Compound, Symmetry, Case, Method, Remark, Result
diamond cubic Si, Fd-3m, "(B_Si + C_i) complex, charge 0, spin 1/2, about C2v symmetry, nucleus: Si with 4 Si at 2.34 to 2.36 Å, 4.55 Å from the atom with the most spin, mean of 4 alike", r2SCAN on HSE06 geometries, -, net spin on the atom (in its Voronoi cell) 0.011 electrons
4H-SiC, -, "Fe_Si defect, 4H polytype, charge 0, spin 2, on the hexagonal site of Si, about Cs symmetry, nucleus: C with 3 Si at 1.85 to 1.86 Å and 1 Fe at 1.98 Å, 1.98 Å from the atom with the most spin", r2SCAN on HSE06 geometries, -, net spin on the atom (in its Voronoi cell) 0.174 electrons
β-Si3N4, -, "(Si_N + H_i) complex, charge -1, spin 1/2, on the N site with 3 Si at a mean 1.74 Å, about C1 symmetry, nucleus: Si with 3 N at 1.77 to 1.78 Å and 1 Si at 2.22 Å, 2.22 Å from the atom with the most spin", r2SCAN on HSE06 geometries, this charge is never the stable one, net spin on the atom (in its Voronoi cell) 0.203 electrons
monoclinic HfO2, -, "N_O defect, charge +2, spin 1/2, on the O site with 3 Hf at a mean 2.08 Å, about C1 symmetry, nucleus: Hf with 7 O at 2.05 to 2.27 Å, 3.1 Å from the atom with the most spin", r2SCAN on HSE06 geometries, -, net spin on the atom (in its Voronoi cell) 0.006 electrons
zinc-blende SiGe, F-43m, "C on Si's site next to interstitial H, an ordered alloy, charge 0, spin 1/2, about C3v symmetry, nucleus: Si with 4 Ge at 2.39 to 2.40 Å, 5.81 Å from the atom with the most spin, mean of 3 alike", DD-PBE0 on HSE06 geometries, -, net spin on the atom (in its Voronoi cell) 0.026 electrons
α-quartz SiO2, P3221, "Au on Si's site, charge 0, spin 1/2, about C1 symmetry, nucleus: Si with 4 O at 1.60 to 1.65 Å, 1.65 Å from the atom with the most spin", PBEsol on HSE06 geometries, -, net spin on the atom (in its Voronoi cell) 0.000 electrons
bixbyite In2O3, -, "Cu_In defect, charge +1, spin 3/2, on the In site with 6 O at a mean 2.18 Å, about C1 symmetry, nucleus: Cu with 6 O at 1.99 to 2.08 Å, part of the defect and with the most spin", DFT-HSE06, the ground state is unsure, net spin on the atom (in its Voronoi cell) 1.026 electrons; net s spin on the atom (in its PAW sphere) -0.010 electrons; net p spin on the atom (in its PAW sphere) -0.014 electrons; net d spin on the atom (in its PAW sphere) 1.066 electrons
zinc-blende GaAs, F-43m, "N on As's site next to a vacancy of As, charge 0, spin 1/2, about C1 symmetry, nucleus: Ga with 4 As at 2.45 to 2.46 Å, 4.09 Å from the atom with the most spin", PBEsol on HSE06 geometries, this charge is never the stable one, net spin on the atom (in its Voronoi cell) 0.021 electrons
InGaZnO4, P2/m, "Fe_Ga defect, Ga and Zn ordered in rows, charge 0, spin 5/2, about Cs symmetry, nucleus: Fe with 5 O at 1.89 to 2.17 Å, part of the defect and with the most spin", r2SCAN on HSE06 geometries, -, net spin on the atom (in its Voronoi cell) 4.130 electrons